DFT results

Compound, System, Method, Remark, Result
amorphous In-Ga-Zn oxide (In:Ga:Zn = 1:3:2), "O atom (bonded to 2 Ga and 1 Zn at 1.82 to 1.98 Å), defect-free, quenched sample 4", LAK on r2SCAN geometries, such values missed their lab check; a learned potential made the glass, ¹⁷O quadrupole coupling constant (C_Q) 4.36 MHz
underdense amorphous InGaZnO4 of density 5.53 g/cm³, "O atom (bonded to 1 Ga and 3 Zn; 2.33 Å from the defect) at an O vacancy (charge 0; the missing O was bonded to 2 Ga and 3 Zn; nearest metals Zn at 1.7 Å, Ga at 1.7 Å, Ga at 2.3 Å, Zn at 2.4 Å and Zn at 2.5 Å)", HSE06 on r2SCAN geometries, such values missed their lab check; a learned potential made the glass, ¹⁷O quadrupole coupling constant (C_Q) -2.08 MHz
"amorphous multicomponent oxide with In, Ga and Zn cations in a mole ratio of 1:1:4", "O atom (bonded to 1 Ga and 2 Zn; 3.70 Å from the defect) at an O vacancy (charge 0; the missing O was bonded to 1 Ga and 2 Zn; nearest metals Zn at 1.5 Å, Ga at 1.6 Å, Zn at 1.8 Å, Zn at 3.4 Å and In at 3.6 Å)", HSE06 on r2SCAN geometries, such values missed their lab check; a learned potential made the glass, ¹⁷O quadrupole coupling constant (C_Q) 4.36 MHz
amorphous In-Zn oxide (In:Zn = 1:5), "O atom (bonded to 1 In and 3 Zn; 3.15 Å from the defect) at interstitial H (charge -1; as H on metal; nearest metals Zn at 1.6 Å, Zn at 1.7 Å, Zn at 2.4 Å, Zn at 2.6 Å and Zn at 3.1 Å)", r2SCAN, such values missed their lab check; a learned potential made the glass; usually not the lowest form at this charge, ¹⁷O quadrupole coupling constant (C_Q) 2.23 MHz; asymmetry parameter of the nuclear quadrupole interaction 0.48